At the DD-PBE0 on HSE06 geometries level, Ta incorporated on the Hf sublattice in ordered Hf0.5Zr0.5O2 (space group Pc, monoclinic) (polar orthorhombic phase, Hf and Zr in alternate (001) planes, charge 0, spin 1/2, about C1 symmetry, nucleus: Ta with 7 O at 2.03 to 2.27 Å, part of the defect and with the most spin) (remark: transition-metal guests' couplings missed their lab check; much of the isotropic part may be the PAW potential's error; the PAW potential made test molecules' isotropic parts too large; the orbital term is left out, and may be large; the isotropic part lacks core polarization) shows an isotropic ¹⁸¹Ta hyperfine coupling a of -530 MHz.

At the r2SCAN on HSE06 geometries level, C incorporated on the As sublattice adjacent to a missing As atom in gallium monoarsenide (GaAs) (charge +1, spin 1/2, about Cs symmetry, nucleus: Ga with 3 As at 2.41 Å, 4.27 Å from the atom with the most spin, mean of 2 alike) (remark: this charge is never the stable one) shows a net spin on the atom (in its Voronoi cell) of 0.121 electrons.

At the HSE06 ΔSCF on r2SCAN+rVV10 geometries level, an F atom (bonded to 5 Mg of the surface) of reacted hexafluorobutadiene (split into C4F5 (on Mg and O) and F (on Mg)) on clean MgO(100) slab (coverage 0.71 per nm²) (remark: its lab check passed, but had no case like this; other products may be lower) shows a core-level F 1s binding energy (from the vacuum level of the adsorbate-free surface, calibrated to one measured line) of 690.10 eV.

According to LAK on r2SCAN geometries, a Ga atom (bonded to 4 O at 1.79 to 1.99 Å) in a-GaZnO (Ga:Zn = 2:1) (defect-free, quenched sample 3) (remark: such values missed their lab check; a learned potential made the glass; the sign means little, as η is near 1) has a quadrupole coupling C_Q of ⁷¹Ga of 20.7 MHz.

According to r2SCAN+rVV10, the etch step *YF + HCl(g) → *YF-Cl + H (on 1 O), where Cl is shared with Y and Y (HCl splitting its H-Cl bond) on fluorine-modified bixbyite Y2O3(111) with bridging fluorine at an areal density of 3.1 atoms/nm² (at a site with one Y that starts bonded to O at 2.21, O at 2.27, O at 2.30, O at 2.32, O at 2.34 and F at 2.40 Å, 1.94 nm² cell) has a length of the new Y-Cl bond in the product of 3.10 Å.

According to transition-state theory on PBE0-D3(BJ) on r2SCAN+rVV10 geometries, one He atom in amorphous Y2Si2O7 (remark: not checked against measurements; a learned potential made the glass; uncertain by an order of magnitude or more; a real film may be far more permeable) has a log10 of the permeability in mol/(m s Pa) (dilute gas, 25 °C, median over 5 cells) of -33.1, a log10 of the permeability in mol/(m s Pa) (dilute gas, 200 °C, median over 5 cells) of -25.9, a log10 of the permeability in mol/(m s Pa) (dilute gas, 400 °C, median over 5 cells) of -22.2 and a log10 of the permeability in mol/(m s Pa) (dilute gas, 900 °C, median over 5 cells) of -18.5.

At the LAK on r2SCAN geometries level, an O atom (bonded to 1 In, 1 Ga and 1 Zn; 2.76 Å from the defect) at interstitial H (charge +1; as a hydroxyl; nearest metals In at 2.7 Å, In at 2.7 Å, In at 2.7 Å, In at 3.2 Å and In at 3.2 Å) in amorphous oxide with a metal composition of In:Ga:Zn = 10:1:1 (remark: such values missed their lab check; a learned potential made the glass; the structure isn't a minimum in HSE06) shows a quadrupole coupling C_Q of ¹⁷O of -3.95 MHz.

At the r2SCAN+rVV10//rev-vdW-DF2 level, SiH2Cl2* → SiHCl2* + H* over Si-terminated TaSi2(10-12) in the presence of 7.9 CH3 per nm² (1.53 nm² cell) (remark: not checked against measurements; the surface itself rearranges; an adsorbed state may be short-lived; it may split as it lands; the layer rearranges into a higher form than its reference, and a lower one may exist; the layer has a lower arrangement that the search missed) shows a reaction energy (each species adsorbed separately) of -0.41 eV.